With HSEsol, we obtain for CdZn3Se4 (P-4m2) a volume of 23.6 Å³ per atom.